DFT results

r2SCAN+U+rVV10 predicts that FeCsBr4 (space group No. 62) has a cesium 5p occupation number per atom of 6.0, a mean energy of the filled cesium 5p states measured from the valence band edge of -6.56 eV, an iron 3d occupation number per atom of 5.9, a mean energy of the filled iron 3d states measured from the valence band edge of -5.32 eV, a bromine 4p occupation number per atom of 5.5 and a mean energy of the filled bromine 4p states measured from the valence band edge of -1.30 eV. r2SCAN meta-GGA predicts that Pt5Pd (space group No. 123) has a palladium 4d occupation number per atom of 9.2, a centre of gravity of the occupied Pd 4d states with respect to the Fermi energy of -2.78 eV, a platinum 5d occupation number per atom of 8.9 and a centre of gravity of the occupied Pt 5d states with respect to the Fermi energy of -3.37 eV. r2SCAN+rVV10 gives Bi2Cu2CeLaSb2 (space group No. 99) an antimony 5s occupation number per atom of 1.6, a centre of gravity of the occupied Sb 5s states with respect to the Fermi energy of -9.79 eV, an antimony 5p occupation number per atom of 3.8 and a centre of gravity of the occupied Sb 5p states with respect to the Fermi energy of -3.06 eV. r2SCAN meta-GGA gives Hf4TiIn3 (space group P4/mmm) an indium 5p occupation number per atom of 2.3 and a centre of gravity of the occupied In 5p states with respect to the Fermi energy of -3.13 eV.